compound	theory	remark	reaction energy (each species adsorbed separately) [eV]
the reaction CH3C* → CH3* + C* on W(110)	r2SCAN+rVV10//rev-vdW-DF2	not checked against measurements	-0.14
H loss from cyclo[C(CH2CH3)(O)CCHCHCHCH]* to the surface, giving cyclo[C(CH2CH3)(O)CCCHCHCH]* + H*, on Mo(321)	optB88-vdW//rev-vdW-DF2	not checked against measurements	-0.69